{"formula": "fluorinated m-HfO2(-111) with 18.3 F/nm²", "case": "reaction Hf(SCH3)3* + F* → Hf vacancy + HfF(SCH3)3(g) at a top Hf atom (originally bonded to 6 F; already out on the surface, 6.3 Å from its lattice site), in a rebuilt form of the surface, 1.31 nm² cell", "xc": "RPBE//r²SCAN+rVV10", "remark": "not checked against measurements; includes a rearrangement of the surface; the surface has many rebuilt forms, and lower ones may exist; the surface is metastable, as it has a lower form", "desorption energy (E_des) of the etch product [eV]": 0.37}
{"formula": "BaF2 surface with (111) orientation", "case": "reaction Ba(TMEDA)* + 2 F* → Ba vacancy + BaF2(TMEDA)(g) (TMEDA = tetramethylethylenediamine) at a top Ba atom (originally bonded to 7 F), 1.48 nm² cell", "xc": "RPBE//r²SCAN+rVV10", "remark": "not checked against measurements", "desorption energy (E_des) of the etch product [eV]": 3.48}
{"formula": "HfF4 surface with (100) orientation", "case": "reaction Hf(CH3CN)2* + 4 F* → Hf vacancy + HfF4(CH3CN)2(g) at a top Hf atom (originally bonded to 6 F), 1.52 nm² cell", "xc": "r²SCAN+rVV10", "remark": "not checked against measurements; a state may be metastable", "desorption energy (E_des) of the etch product [eV]": 5.03}
{"formula": "6-fold site of α-AlF3(01-12)", "case": "reaction AlBr3* → Al vacancy + AlBr3(g) at a top Al atom (originally bonded to 6 F), 1.92 nm² cell", "xc": "rev-vdW-DF2//r²SCAN+rVV10", "remark": "not checked against measurements; a state may be metastable", "desorption energy (E_des) of the etch product [eV]": 2.58}
{"formula": "CuCl surface with (110) orientation", "case": "reaction Cu(dmpe)* + Cl* → Cu vacancy + CuCl(dmpe)(g) (dmpe = 1,2-bis(dimethylphosphino)ethane) at a top Cu atom (originally bonded to 3 Cl), 1.60 nm² cell", "xc": "rev-vdW-DF2//r²SCAN+rVV10", "remark": "not checked against measurements; the whole slab distorted, so it may not be the real surface", "desorption energy (E_des) of the etch product [eV]": 2.21}
{"formula": "SnF4 surface with (001) orientation", "case": "reaction Sn(PEt3)2* + 4 F* → Sn vacancy + SnF4(PEt3)2(g) at a top Sn atom (originally bonded to 6 F), 1.65 nm² cell", "xc": "ωB97M-V//r²SCAN+rVV10", "remark": "not checked against measurements; a state may be metastable", "desorption energy (E_des) of the etch product [eV]": 3.79}
{"formula": "(01-12) surface of GaF3 with one extra GaF3 unit", "case": "reaction Ga(HCOO)2* + F* → GaF(HCOO)2(g) at the added Ga atom (originally bonded to 6 F), 2.01 nm² cell", "xc": "r²SCAN+rVV10", "remark": "not checked against measurements; a state may be metastable", "desorption energy (E_des) of the etch product [eV]": 3.65}